Pt6SnY2 [No. 12]; DFT (r2SCAN); hyperbolic window width 0.00 eV; absorptive part ε2 of the interband dielectric function averaged from 800 to 2500 nm 36
C5H5BF3NO [No. 2]; r2SCAN+rVV10; number of 2p electrons per oxygen atom in filled states 4.6; VBM-referenced center of mass of the occupied O 2p partial DOS -5.03 eV; number of 2p electrons per nitrogen atom in filled states 3.6; VBM-referenced center of mass of the occupied N 2p partial DOS -6.04 eV; number of 2p electrons per fluorine atom in filled states 5.6; VBM-referenced center of mass of the occupied F 2p partial DOS -4.48 eV